{"compound": "NiGeSi2", "space_group": "P-3m1", "method": "r2SCAN+rVV10", "current spin polarisation (positive for majority spin) [%]": 0.0, "RMS Fermi velocity vF,rms [10⁵ m/s]": 5.23, "smallest principal value of the plasma frequency tensor [eV]": 0.71, "ρ0λ [10⁻¹⁶ Ω m²]": 29.6, "product of bulk resistivity and mean free path along the most favourable axis [10⁻¹⁶ Ω m²]": 20.1, "ρλ along the worst axis [10⁻¹⁶ Ω m²]": 495.5}
{"compound": "K2TiS3", "space_group": "Cmcm", "method": "hybrid DFT (HSE06)", "computed direct gap Eg^dir [eV]": 2.16, "volumetric mass density [g/cm³]": 2.29, "decomposition energy ΔEd (compound minus competing phases) [meV atom⁻¹]": -33}
{"compound": "tin(II) chloride fluoride", "space_group": "P21/m", "method": "hybrid DFT (HSE06)", "computed direct gap Eg^dir [eV]": 4.30}
{"compound": "Rb6MoN4", "space_group": "P63mc", "method": "hybrid DFT (HSE06)", "computed electronic band gap [eV]": 1.32}
{"compound": "cerium tantalum nitride", "space_group": "R3c", "method": "DFT (r2SCAN)", "volumetric mass density [g/cm³]": 9.38, "cohesive energy (E_coh) [eV per atom]": 6.78}
{"compound": "Mg4ReN5", "space_group": "I4/m", "method": "r2SCAN+rVV10", "heat of formation [eV per atom]": -0.77}
{"compound": "LuCuS2", "space_group": "P3m1", "method": "DFT (r2SCAN)", "low-frequency dielectric constant": 14.0}
{"compound": "Zr3Bi2Sb", "space_group": "Cmcm", "method": "r2SCAN+rVV10", "bandwidth of hyperbolic dispersion [eV]": 0.00, "CIE 1976 a,b chroma": 3, "perceptual lightness L*": 76, "CIELAB a*": 0.00, "b* color value (+ yellow, − blue)": 3, "smallest eigenvalue of the plasma frequency tensor [eV]": 2.18}
{"compound": "PbGe2Se2", "space_group": "P-3m1", "method": "r2SCAN+rVV10", "heat of formation [eV per atom]": -0.26}
{"compound": "2D layered perovskite cesium antimony iodide", "method": "r2SCAN+rVV10", "volumetric mass density [g/cm³]": 4.69, "decomposition energy ΔEd (compound minus competing phases) [meV atom⁻¹]": -46, "cohesive energy (E_coh) [eV per atom]": 2.53}
{"compound": "Na2Nb4O11", "space_group": "Cmm2", "method": "DFT-LDA", "net magnetization [μB/atom]": 0.00}
{"compound": "Sr2CaWO6", "space_group": "P21/c", "method": "DFT (r2SCAN)", "net magnetization [μB/atom]": 0.00}
{"compound": "Mg5Sb2Te2", "space_group": "P-3m1", "method": "DFT (r2SCAN)", "largest principal effective mass of holes [mₑ]": 1.16, "hole DOS mass [mₑ]": 0.72, "VB1–VB2 splitting at the VBM [eV]": 0.09, "minimum splitting between the top two valence bands near the VBM [eV]": 0.00}
{"compound": "TlTi2SbS4", "space_group": "R-3m", "method": "DFT (r2SCAN)", "heat of formation [eV per atom]": -1.10}
{"compound": "simmonsite (Na2LiAlF6)", "method": "DFT (r2SCAN)", "computed direct gap Eg^dir [eV]": 8.56}
{"compound": "Tl2SiSe3", "space_group": "P-1", "method": "r2SCAN, of the electrons alone, at long wavelengths", "optical birefringence": 0.290, "real part of the refractive index": 2.740}